Calculated properties

* La on W's site in free-standing monolayer 2H-WSe2: r2SCAN+rVV10 (remark: not checked against measurements) formation energy when neutral (from double-hcp La and bcc W) 0.92 eV
* Re on Mo's site beside an adatom of H in free-standing monolayer 2H-MoSe2: rev-vdW-DF2 (remark: the same atoms are lower as another defect; not checked against measurements) formation energy when neutral (from hcp Re, H2 gas and bcc Mo) 2.78 eV
* free-standing 2H-WS2 monolayer with an adsorbed Sn atom: HSE06 hybrid DFT (remark: not checked against measurements) neutral defect formation energy (α-tin reference) 2.55 eV
* interstitial vanadium inside the layer in free-standing monolayer 2H-MoS2: rev-vdW-DF2 (remark: the same atoms are lower as another defect; not checked against measurements) E_form (neutral, bcc V reference) 3.53 eV
* substitutional SH on the Se site in freestanding single-layer 1T-PtSe2: r2SCAN+rVV10 (remark: not checked against measurements) formation energy when neutral (from α-S, H2 gas and solid Se) 0.70 eV
* Hf on Te's site in free-standing monolayer 2H-MoTe2: HSE06 hybrid DFT (remark: a lower bound, as the guest's own compounds aren't counted; not checked against measurements) neutral defect formation energy under Mo-rich conditions, with μ_Hf referenced to hcp Hf 1.52 eV, neutral defect formation energy under Te-rich conditions, with μ_Hf referenced to hcp Hf 2.02 eV
* Sn on Hf's site in free-standing monolayer 1T-HfS2: r2SCAN+rVV10 (remark: not checked against measurements) formation energy when neutral (from α-Sn and hcp Hf) 4.33 eV
* free-standing InSe monolayer with Pb at the In site: HSE06 hybrid DFT (remark: not checked against measurements) formation energy when neutral (from fcc Pb and solid In) 1.45 eV
* F adatom on a freestanding 1T-phase SnS2 monolayer: HSE06 hybrid DFT (remark: the same atoms are lower as another defect; not checked against measurements) neutral-state formation energy with gaseous F2 as the reference phase -0.51 eV